Computed values

When an isolated 1.15 nm thick (111) slab of cubic Nb (space group Im3̄m, no. 229) (12 atomic layers) is calculated with DFT (r2SCAN) (remark: magnetic here, unlike the bulk, perhaps spuriously; functionals differ widely on its moments), the g(EF), electronic density of states per atom at the Fermi level is 0.874 states/(eV atom).

When an In atom (bonded to 5 O; to 4 O without the defect; 2.84 Å from the defect) at interstitial H (charge +1; as a hydroxyl; nearest metals Ga at 2.5 Å, Ga at 2.7 Å, In at 2.8 Å, Ga at 3.3 Å and Ga at 3.9 Å) in a-InGaZnO₄ (low density, 4.75 g/cc) is calculated with LAK on r2SCAN geometries (remark: such values missed their lab check, which had only other elements; a learned potential made the glass; includes a lasting rearrangement of the glass), the ¹¹⁵In C_Q is 152 MHz.

We ran hybrid DFT (HSE06) on S on F's site in rhombohedral YOF (space group R-3m) (with the pure elements as reservoirs) (remark: not checked against measurements) and found that its formation energy (EF = Eg/2) is 6.28 eV, its preferred defect charge q with the electron chemical potential at mid-gap is -1 e, its energy of formation for net charge +1 with the electron chemical potential at the VBM is 4.64 eV and its energy of formation for net charge -1 with the electron chemical potential at the VBM is 9.59 eV.

We ran LAK ΔSCF on r2SCAN geometries on a C atom (bonded to 6 Ti at 2.07 to 2.12 Å; 2.0 Å into the electrode from the electrode's outer plane) in a stack of HfO₂ (amorphous) contacted on both sides by Ti₃AlC(001) (remark: atoms' shifts narrowly missed their lab check; one small model of the interface; the stack's own moments are left out) and found that its XPS binding energy of C 1s with respect to the Fermi level, calibrated to a single experimental line is 282.10 eV and its C 1s core-level shift relative to the mean binding energy inside the electrode is -0.01 eV.

When the reaction O-[C3H9Si]* + Hf(MeCp)2Me2 → O-Hf(MeCp)2Me* + [C3H9Si]Me (Hf(MeCp)2Me2 = dimethylbis(methylcyclopentadienyl)hafnium) at a full inhibitor layer of (dimethylamino)trimethylsilane (bound by SiMe3(NMe2) + H* → SiC3H9* + C2H7N; 2.8 per nm²), less one molecule per cell, on amorphous SiO₂ surface bearing 4.1 OH groups per nm² (1.45 nm² cell, gas at 10 Pa) is calculated with transition-state theory on r2SCAN+rVV10 (remark: not checked against measurements; a higher saddle may lie on the way; from a constrained structure, not a true saddle; one patch of a glass that a learned potential made; the slab has a lower form; with estimated vibrations), the log10 of net reaction events per site per second at 150 °C, disregarding competing reactions is -33.2, the log10 of net reaction events per site per second at 250 °C, disregarding competing reactions is -27.3 and the log10 of net reaction events per site per second at 350 °C, disregarding competing reactions is -23.3.

We ran harmonic transition-state theory on optB88-vdW//rev-vdW-DF2 on the reaction CNH* → NH* + C* on Si-terminated TiSi(210) (axes b < c < a) (remark: the same calculation in rev-vdW-DF2 missed its lab check on barriers) and found that its base-10 logarithm of the forward reaction rate constant in s⁻¹ at 200 °C is 0.4, its base-10 logarithm of the forward reaction rate constant in s⁻¹ at 300 °C is 2.6 and its base-10 logarithm of the forward reaction rate constant in s⁻¹ at 400 °C is 4.2.

When the jump of one matrix silicon atom into an adjacent vacant silicon site in orthorhombic HfSi₂ (space group Cmcm, no. 63) (2.58 Å jump with fractional vector -0.5, 0, -0.5, from the 4c Si site whose nearest neighbor is Si at 2.58 Å to an equivalent one) is calculated with LAK + a wind-force scattering model (remark: the same calculation in r2SCAN missed its lab check; its sign is often wrong in transition metals), the wind effective valence times resistivity, K, with the current parallel to the atomic jump (negative sign for a wind force along the electron flow) is -142 micro-ohm cm.

When gaseous SeMe2 (name: dimethylselenium) is calculated with CCSD(T)//ωB97X-D3(BJ) (remark: not checked against measurements), the adiabatic ionization energy is 8.31 eV.

We ran HSE06-D3(BJ)//r2SCAN+rVV10 on the reaction O-H* + HfCp(NMe2)3 → O-Hf(C5H5)(NMe2)2* + HNMe2 (first ligand exchange) on monoclinic HfO₂(1̄11) ALD starting surface with 2.3 terminal hydroxyls and 2.3 bridging hydroxyls (OH) per nm² (1.31 nm² cell) (remark: not checked against measurements) and found that its E_ads of the unreacted molecule (negative = bound) is -1.50 eV and its E_rxn at the most stable site found (separated products vs. separated reactants) is -3.31 eV.

When SiSiSi(a) → Si₂(a) + Si(a) on the Ir(111) facet is calculated with rev-vdW-DF2 (remark: this method missed its lab check; an adsorbate's atoms are at most weakly bonded to each other; the barrier may be too low, as DFT didn't follow the whole path; a reactant or product has no intact minimum), the intrinsic activation energy of the surface step, from the adsorbed reactant is 0.42 eV.

When the reaction Ru(Me-amd)2(CO)2* → Ru(Me-amd)(CO)2* + Me-amd* on Ru(10-11) (Me-amd: N,N'-dimethylacetamidinate) is calculated with rev-vdW-DF2 (remark: this method puts whole depositions too far uphill), the ΔE of reaction with adsorbates at infinite separation is -1.23 eV.

We ran r2SCAN with semicore states on an O atom (bonded to 2 In and 1 Ga at 1.84 to 2.19 Å) in amorphous In-Ga-O with In:Ga = 1:1 (defect-free, quenched sample 3) (remark: such values missed their lab check; a learned potential made the glass; the sign means little, as η is near 1) and found that its electric quadrupole coupling constant C_Q of the O-17 nucleus is 5.11 MHz.

We ran r2SCAN+rVV10//rev-vdW-DF2 on adsorbed CH₂CH on the Si-terminated (011) facet of IrSi (axes chosen so that b < a < c) (remark: the same calculation in rev-vdW-DF2 missed its lab check) and found that its formation energy referenced to gas-phase CH₄ and H₂ is 1.70 eV.

When Sb on C's site in B4C (space group Cm) (on the 2a site with 6 B neighbours at a mean 1.74 Å) is calculated with DD-RSH-CAM, the distance between Sb and its nearest neighbor B in the +1 charge state is 1.94 Å, the Sb off-site displacement, q = +1 is 0.30 Å, the distance between Sb and its nearest neighbor B in the -1 charge state is 1.99 Å and the Sb off-site displacement, q = -1 is 0.39 Å.

When the reaction [O]* + MoCp2H2 → H* + [O]MoH(C5H5)2 (MoCp2H2 = bis(cyclopentadienyl)dihydridomolybdenum) at a full inhibitor layer of acetic acid (bound by AcOH → C2H3O* + O* + ½ H2; 3.9 per nm²), less one molecule per cell, on bare molybdenum(110) (1.54 nm² cell) is calculated with r2SCAN+rVV10 (remark: not checked against measurements), the energy of the separated products relative to the separated reactants is 2.50 eV.

When the gas-phase reaction AsH3 + NH3 → AsH2(NH2) + H2 is calculated with transition-state theory on CCSD(T)//PBE0-D3(BJ) (remark: not checked against measurements; the barrier from the reactants' complex may be much higher), the log10 of the rate per molecule in s⁻¹ at a co-reactant partial pressure of 100 Pa and 200 °C is -25.0, the log10 of the rate per molecule in s⁻¹ at a co-reactant partial pressure of 100 Pa and 300 °C is -20.0 and the log10 of the rate per molecule in s⁻¹ at a co-reactant partial pressure of 100 Pa and 400 °C is -16.5.

When a freestanding (100)-oriented monoclinic Hf₀.₅Zr₀.₅O₂ (P21/c) thin film with a thickness of 6 cation layers (Hf and Zr in alternate planes, at +1.5% biaxial strain, bare) is calculated with LDA on r2SCAN+rVV10 geometries (remark: not checked against measurements), the γ_surf (mean of both faces, relative to the equally strained crystal) is 1.85 J m-2, the E_rel (ref. bulk m-phase, P21/c, at zero strain) is 583.9 meV per cation, the parent-crystal energy at the film's strain, referenced to the bulk monoclinic P21/c phase at zero strain is 38.6 meV per cation and the absolute value of the vacuum-level discontinuity across the film is 0.00 eV.

When phosphorus replacing one host atom in the outermost plane of the titanium (0001) surface is calculated with rev-vdW-DF2 (remark: this method missed its lab check on pure metals; magnetic, but relaxed without spin), the ΔE_sub (P from PH₃(g) − 3/2 H₂(g), Ti to Ti(s)) is -3.19 eV and the energy of segregation from the corresponding site 4.5 Å deep to this site (negative if favorable) is -0.75 eV.

We ran ωB97M-V//ωB97X-D3(BJ) on the reaction ZrCl₂I(g) → ZrClI(g) + Cl(g) (remark: not checked against measurements) and found that its energy required to break the bond at T = 0 K is 5.23 eV.

When orthorhombic BaNi₂P₄ (space group Immm, no. 71) (r2SCAN structure, axes a < b < c) is calculated with LAK, the resistivity–mean free path product for transport along a, constant-λ approximation is 29.0 ×10⁻¹⁶ Ω m², the resistivity–mean free path product for transport along b, constant-λ approximation is 17.8 ×10⁻¹⁶ Ω m², the (ρ₀λ)_c, constant mean free path is 29.1 ×10⁻¹⁶ Ω m² and the ρλ product (constant mean free path, from the direction-averaged conductivity) is 24.0 ×10⁻¹⁶ Ω m².

We ran LAK + Landauer transport on the Σ9(221) symmetric [11̄0] tilt boundary in face-centered cubic aluminum (remark: the same calculation in r2SCAN missed its lab check) and found that its AR is 0.395 fΩ m², its R̄ is 34.9 % and its area-normalized Landauer conductance is 0.8822 ×10¹⁵ S/m².

When SiH₃N(CH₃)₂(a) → SiH₂N(CH₃)₂(a) + H(a) on the W(110) facet is calculated with rev-vdW-DF2 (remark: this method missed its lab check; it probably has a faster way to split), the intrinsic activation energy of the surface step, from the adsorbed reactant is 0.08 eV and the energy of the activated complex relative to the reactant in the gas phase is -3.20 eV.

When interstitial C in wurtzite AlN (space group P63mc) (charge +3, spin 1/2, about C3v symmetry, nucleus: Al with 3 N at 1.83 to 1.85 Å, 3.86 Å from the atom with the most spin, mean of 3 alike) is calculated with PBEsol on HSE06 geometries (remark: this charge is never the stable one; a lower, rearranged state exists), the ²⁷Al CQ is 25.7 MHz and the Voronoi spin population of the atom is 0.009 electrons.

We ran hybrid DFT (HSE06) on In_Si in Si (net spin 1 μB at charge 0 and 0 μB at charge -1) (remark: the carrier changes its orbital on the way; depends on the cell's size; such barriers missed their lab check, and real ones can be far lower) and found that its Marcus hole-capture barrier, q = -1 is 0.04 eV.